{"compound": "gaseous Sn(OEt)4", "system": "name: tetraethoxotin", "method": "B2GP-PLYP-D3(BJ)//ωB97X-D3(BJ)", "remark": "not checked against measurements", "vertical ionization potential [eV]": 9.91, "adiabatic ionization energy (AIE) including structural rearrangement of the cation [eV]": 8.34, "EA (adiabatic) [eV]": 1.08, "E(neutral) − E(anion) at the anion's equilibrium geometry [eV]": 2.55}
{"compound": "gaseous Mg(NEtMe)2", "system": "name: bis(ethylmethylamido)magnesium", "method": "ωB97M-V//ωB97X-D3(BJ)", "remark": "not checked against measurements", "vertical ionization potential [eV]": 7.19, "adiabatic IE [eV]": 6.94, "EA (adiabatic) [eV]": 0.17, "E(neutral) − E(anion) at the anion's equilibrium geometry [eV]": 0.86}
{"compound": "gaseous Fe(OAc)3", "system": "name: tris(acetato)iron", "method": "r²SCAN-D4//ωB97X-D3(BJ)", "remark": "not checked against measurements", "vertical ionization potential [eV]": 8.88, "adiabatic IE [eV]": 8.26, "vertical electron affinity [eV]": 1.44, "EA (adiabatic) [eV]": 1.94, "E(neutral) − E(anion) at the anion's equilibrium geometry [eV]": 2.63}
{"compound": "gaseous MoF5(hmds)", "system": "name: (bis(trimethylsilyl)amido)pentafluoromolybdenum", "method": "ωB97M-V//ωB97X-D3(BJ)", "remark": "not checked against measurements", "vertical ionization potential [eV]": 10.24, "vertical electron affinity [eV]": 3.07, "EA (adiabatic) [eV]": 3.71}
{"compound": "gaseous Sn(hmds)(OH)", "system": "name: (bis(trimethylsilyl)amido)(hydroxo)tin", "method": "ωB97M-V//ωB97X-D3(BJ)", "remark": "not checked against measurements", "vertical ionization potential [eV]": 8.52, "adiabatic IE [eV]": 7.80, "vertical electron affinity [eV]": 0.43, "EA (adiabatic) [eV]": 0.88, "E(neutral) − E(anion) at the anion's equilibrium geometry [eV]": 1.31}
{"compound": "gaseous W(O)Et4", "system": "name: tetraethyloxotungsten", "method": "PBE0-D3(BJ)//ωB97X-D3(BJ)", "remark": "not checked against measurements", "vertical ionization potential [eV]": 8.27, "adiabatic ionization energy (AIE) including structural rearrangement of the cation [eV]": 6.86, "vertical electron affinity [eV]": 0.58, "EA (adiabatic) [eV]": 1.69, "E(neutral) − E(anion) at the anion's equilibrium geometry [eV]": 2.00}
{"compound": "gaseous Cr(OAc)3", "system": "name: tris(acetato)chromium", "method": "B2GP-PLYP-D3(BJ)//ωB97X-D3(BJ)", "remark": "not checked against measurements", "vertical ionization potential [eV]": 9.37, "adiabatic IE [eV]": 8.68, "EA (adiabatic) [eV]": 1.56, "E(neutral) − E(anion) at the anion's equilibrium geometry [eV]": 3.50}
{"compound": "gaseous TaF5(OH2)", "system": "name: aquapentafluorotantalum", "method": "CCSD(T)//ωB97X-D3(BJ)", "remark": "not checked against measurements", "vertical ionization potential [eV]": 14.31, "adiabatic ionization energy (AIE) including structural rearrangement of the cation [eV]": 11.95, "vertical electron affinity [eV]": 0.27, "EA (adiabatic) [eV]": 0.66, "E(neutral) − E(anion) at the anion's equilibrium geometry [eV]": 1.88}